First-principles data

According to r2SCAN on HSE06 geometries, a defect pair of an Y atom occupying an Al lattice site and a Hf atom occupying an Al lattice site in wurtzite aluminium nitride (charge 0, spin 1/2, about C1 symmetry, nucleus: N with 2 Al at 1.82 to 1.84 Å, 1 Hf at 2.02 Å and 1 Y at 2.19 Å, 2.02 Å from the atom with the most spin) (remark: in a test radical the isotropic part was over 25% off the all-electron value) has an isotropic ¹⁴N hfcc of 3.38 MHz and a ¹⁴N anisotropic hyperfine constant b (A∥ = a + 2b) of 1.91 MHz.